Calculated properties

HSE06+SOC run on Cu2ZrTeS2 (space group C2/m) finished: undoped Seebeck coefficient with scattering by density of states (300 K) = 716 μV/K, undoped Seebeck coefficient with scattering by density of states (600 K) = 442 μV/K, undoped Seebeck coefficient with scattering by density of states (900 K) = 343 μV/K
r2SCAN+SOC run on La4N2Te2S (space group C2/m) (remark: The undoped crystal's own electrons and holes change the coefficient by 10 μV/K or more up to 10¹⁹ per cm³ at 900 K, and the second set's often at heavier doping and lower temperature too. Those values hang on the gap, and on giving electrons and holes the same relaxation time. r2SCAN usually makes a gap too narrow. HSE06 gives these bands a gap of 1.10 eV) finished: undoped Seebeck coefficient with scattering by density of states (600 K) = 237 μV/K, undoped Seebeck coefficient with scattering by density of states (900 K) = 70 μV/K
HSE06+SOC run on Mg3Si9B36C (space group R3m) finished: undoped Seebeck coefficient with scattering by density of states (900 K) = -793 μV/K
r2SCAN+SOC run on RuBr3 (space group Pmmn) (remark: The undoped crystal's own electrons and holes change the coefficient by 10 μV/K or more up to 10²⁰ per cm³ at 300 K, up to 10²¹ at 600 K and up to 10²¹ at 900 K, and the second set's often at heavier doping and lower temperature too. Those values, of which some even have their sign reversed, hang on the gap, and on giving electrons and holes the same relaxation time. r2SCAN usually makes a gap too narrow. HSE06 gives these bands a gap of 1.11 eV; The holes are so heavy that they may hop rather than move in bands, which the calculation assumes) finished: undoped Seebeck coefficient with scattering by density of states (300 K) = -316 μV/K, undoped Seebeck coefficient with scattering by density of states (600 K) = -192 μV/K, undoped Seebeck coefficient with scattering by density of states (900 K) = -157 μV/K
r2SCAN+SOC run on Ca5Te4S (space group Immm) finished: undoped Seebeck coefficient with scattering by density of states (900 K) = 201 μV/K
HSE06+SOC run on orthorhombic PdS2 (space group Pbca) finished: undoped Seebeck coefficient with scattering by density of states (600 K) = 332 μV/K, undoped Seebeck coefficient with scattering by density of states (900 K) = 291 μV/K
HSE06+SOC run on Sr2Sb2O2S3 (space group C2/m) finished: undoped Seebeck coefficient with scattering by density of states (900 K) = 138 μV/K
r2SCAN+SOC run on Bi2TeI (space group R-3m) (remark: The undoped crystal's own electrons and holes change the coefficient by 10 μV/K or more up to 10²⁰ per cm³ at 300 K, up to 10²⁰ at 600 K and up to 10²¹ at 900 K, and the second set's often at heavier doping and lower temperature too. Those values, of which some even have their sign reversed, hang on the overlap, and on giving electrons and holes the same relaxation time. r2SCAN can close a real gap. HSE06 gives these bands no gap) finished: undoped Seebeck coefficient with scattering by density of states (300 K) = -75 μV/K, undoped Seebeck coefficient with scattering by density of states (600 K) = -43 μV/K, undoped Seebeck coefficient with scattering by density of states (900 K) = -18 μV/K
HSE06+SOC run on MgCuP (space group Pnma) finished: undoped Seebeck coefficient with scattering by density of states (300 K) = -462 μV/K, undoped Seebeck coefficient with scattering by density of states (600 K) = -264 μV/K, undoped Seebeck coefficient with scattering by density of states (900 K) = -202 μV/K
HSE06+SOC run on nevskite (BiSe) finished: undoped Seebeck coefficient with scattering by density of states (300 K) = -48 μV/K, undoped Seebeck coefficient with scattering by density of states (600 K) = -60 μV/K, undoped Seebeck coefficient with scattering by density of states (900 K) = -52 μV/K
HSE06+SOC run on TiBe (space group Pm-3m) finished: undoped Seebeck coefficient with scattering by density of states (300 K) = 2 μV/K, undoped Seebeck coefficient with scattering by density of states (600 K) = 2 μV/K, undoped Seebeck coefficient with scattering by density of states (900 K) = 4 μV/K
r2SCAN+SOC run on Sr2ScTaS6 (space group P21/c) (remark: The undoped crystal's own electrons and holes change the coefficient by 10 μV/K or more up to 10¹⁸ per cm³ at 900 K, and the second set's often at heavier doping and lower temperature too. Those values hang on the gap, and on giving electrons and holes the same relaxation time. r2SCAN usually makes a gap too narrow. HSE06 gives these bands a gap of 1.62 eV) finished: undoped Seebeck coefficient with scattering by density of states (600 K) = 31 μV/K, undoped Seebeck coefficient with scattering by density of states (900 K) = -209 μV/K